First-principles data

LuScSi (I4/mmm) was studied in BEEF-vdW (remark: doubtful: the average over energy may be far from the value at the Fermi level itself, and can even change the other way), where its density of electronic states g(E) within roughly 0.2 eV on either side of the Fermi level equals 1.170 states/eV per atom.
magnesium hexafluorostannate (R-3) was studied in hybrid DFT (HSE06), where its incompressibility equals 17 GPa.
Ag3BiSe4 (Fmm2) was studied in SevenNet-0 (machine-learned potential), where its cell volume per atom equals 29 Å3/atom.
As measured, WO3 (P21/c) has a smallest direct gap of 3.5 eV (direct optical gap, photoelectrochemical). Within DFT (r2SCAN), alpha-tungsten(VI) oxide (P4/nmm) is found to have a calculated minimum direct energy gap of 0.921 eV.